First-principles data

Calculations on ordered CrSn0.5Ge0.5 (I4/mmm) with r²SCAN yield a net spin moment of 0.00 μB/atom.
With r²SCAN, we obtain for Zn3TiO5 (P-3c1) an E_f of -2.12 eV/atom.
With r2SCAN+rVV10, we obtain for Mg3O2(SeO3) (P-1) a cell volume per atom of 11.1 Å³/atom.
With r2SCAN+rVV10, we obtain for BiRuO4 (Pna21) an E_f of -1.25 eV/atom.
Calculations on Ag2ScRuO5 (P1) with r²SCAN yield a maximum magnetic moment on an individual atom of 1.29 μ_B, a spontaneous magnetization of 0.00 T, a magnitude of the spin polarisation of the Fermi-level density of states of 44 % and an energy by which FM order is favored over the best competing order of -161 meV per magnetic atom.
With HSE06, we obtain for Li9Ca2AlNF13 (I4mm) a theoretical minimum vertical gap between the valence and conduction bands of 4.38 eV.
Calculations on Ba3Sb2O8 (R-3m) with HSE06 (remark: the crystal is unstable) yield an energy released on CO2 uptake of 2.59 eV per molecule.
Calculations on Zn4SbSe2Br (I-42m) with r²SCAN yield a net spin moment of 0.00 μB/atom.
With r²SCAN, we obtain for Ti4Fe16AlSi11 (I4/mmm) a K0 of 259 GPa.
With r²SCAN, we obtain for BaCu3O4 (P4/mmm) a current spin polarization along the optimal direction of 0.00 %, a maximal altermagnetic spin-splitting energy of 0.00 eV and a mean altermagnetic band splitting of 0.000 eV.
Calculations on Ti2TaC (C2/m) with r²SCAN yield a cell volume per atom of 14.6 Å³/atom.
Calculations on YCo3 (R-3m) with revTPSS yield a mass density of 7.89 g/cm^3 and a D(EF) of 1.25 per eV per atom.
With r2SCAN+rVV10, we obtain for AlSn2Bi (Pmm2) a net spin moment of 0.00 μB/atom.
Calculations on Li7P3S11 (P-1) with r2SCANh yield a theoretical band gap Eg of 3.68 eV.
With r2SCAN+rVV10, we obtain for the (321) surface of Cr2Se2S (P-1) a work function φ of 5.43 eV.
Calculations on Ca2CuSe3 (P-3m1) with r²SCAN yield a net spin moment of 0.00 μB/atom.
With r²SCAN, we obtain for Mg3MoN4 (P-62m) an E_f of -0.72 eV/atom.
With r2SCAN+U+rVV10, we obtain for BiCo2GaO5 (Pca2_1) a mass density of 6.80 g/cm^3 and a ΔE vs. competing phases of 56 meV atom⁻¹.
Calculations on Zn2PdIrS5 (Pm) with r2SCAN+rVV10 yield a ΔE vs. competing phases of 78 meV atom⁻¹ and a D(EF) of 0.05 per eV per atom.
Calculations on Ti3W4C5 (R-3m) with r²SCAN yield a net spin moment of 0.00 μB/atom.
With spin-polarised G₀W₀@HSE06 (with r2SCAN+U's spin-orbit coupling added), we obtain for monoclinic YNiO3 (start: HSE06) a SOC-corrected G₀W₀ bandgap (HSE06 starting point) of 1.51 eV, a CBM spin splitting (G0W0+SOC, HSE06 starting point) of 0.85 eV and an onset of unoccupied d states measured from EC (G0W0+SOC, HSE06 starting point) of 0.00 eV.
With r²SCAN, we obtain for Zn2BeWN4 (I-4) a shear modulus μ of 85 GPa and an E of 219 GPa.
With HSE06, we obtain for NaSrSb (P-62m) a theoretical band gap Eg of 1.58 eV.
Calculations on VWN3 (Fddd) with r²SCAN yield a mass density of 8.88 g/cm^3, a cohesive energy Ec of 6.02 eV/atom and a D(EF) of 0.327 per eV per atom.